Calculated properties

[HSE06] TlPdI2Br6 [P1]: calculated least direct gap = 1.17 eV
[r2SCAN] Sr2Bi4Ti5O18 [P1]: electrons per atom (filled shells, O 2p) = 5.0, band centre from the valence band top (filled shells, O 2p) = -2.38 eV
[r2SCAN] Mg3In4Al [I4/mmm, #139]: reflectance (450 nm) = 87 %, reflectance (550 nm) = 87 %, reflectance (633 nm) = 86 %, reflectance (650 nm) = 86 %
[r2SCAN+rVV10] CsGdS2 [R-3m, #166]: electron density of states mass = 1.0 m_e, effective density of conduction states at 300 K = 2.6e+19 per cm³, distance to the next conduction band of its spin = 0.32 eV, hole mass = 1.1 m_e, hole density of states mass = 2.0 m_e, effective density of valence states at 300 K = 7e+19 per cm³